Computed values

Formula, Symmetry, Case, Theory, Surface energy σ [J m⁻²]
K3SbSe3(100) slab, P2_13, "outermost layer Se, subsurface 2 K", r²SCAN+rVV10, 0.31